Calculations on Nd5Sb3 in P63/mcm with r2SCAN+rVV10 yield a density of 7.44 g/cm³, an energy above competing phases of -20 meV/atom and a states at Fermi level of 0.84 per eV per atom.

With r²SCAN, we obtain for Sc4C3 in I-43d a density of 3.84 g/cm³, an energy above competing phases of -47 meV/atom and a cohesive energy of 6.20 eV/atom.

When ZnSiP2 (I-42d) is measured, the density is 3.39 g/cm³ (X-ray). Calculations on ZnSiP2 (zinc silicon phosphide) in P-4m2 with r²SCAN yield a density of 3.42 g/cm³, an energy above competing phases of 48 meV/atom and a cohesive energy of 3.58 eV/atom.

Calculations on Zn2SnSiP4 in I-4 with r²SCAN yield a density of 4.03 g/cm³, an energy above competing phases of 9 meV/atom and a cohesive energy of 3.38 eV/atom.

Experiment gives Cs2V5O13 (I4mm) a density of 3.39 g/cm³ (tetragonal). Calculations on Cs2V5O13 in I4mm with r2SCAN+U yield a density of 3.38 g/cm³ and an energy above competing phases of -2 meV/atom.

In experiments on Ba2TiO4 (P21/c), the density is 5.3 g/cm³ (pycnometric). With r2SCAN+rVV10, we obtain for monoclinic barium orthotitanate a density of 5.25 g/cm³, an energy above competing phases of 9 meV/atom and a cohesive energy of 6.31 eV/atom.

Calculations on MgGeTeO6 in P-31c with r²SCAN yield a density of 5.47 g/cm³, an energy above competing phases of -3 meV/atom and a cohesive energy of 4.56 eV/atom.

With r²SCAN, we obtain for Zn2VN3 in Cmc2_1 a density of 5.40 g/cm³, an energy above competing phases of -125 meV/atom and a cohesive energy of 4.26 eV/atom.

Calculations on Y2RuGe2 in C2/m with r²SCAN yield a density of 6.83 g/cm³, an energy above competing phases of 1 meV/atom, a cohesive energy of 5.34 eV/atom and a states at Fermi level of 0.50 per eV per atom.

In the lab, In2S (phase not stated) shows a density of 5.87 g/cm³. Calculations on In2S (indium(I) sulfide) in R-3m with HSEsol yield a density of 6.00 g/cm³ and an energy above competing phases of 114 meV/atom.

Calculations on RbC3O3 in C2/m with r2SCAN+rVV10 yield a density of 3.02 g/cm³, an energy above competing phases of 263 meV/atom and a cohesive energy of 5.68 eV/atom.

Calculations on HfNiGa in P-62m with r²SCAN yield a density of 11.26 g/cm³, an energy above competing phases of -65 meV/atom, a cohesive energy of 5.31 eV/atom and a states at Fermi level of 0.25 per eV per atom.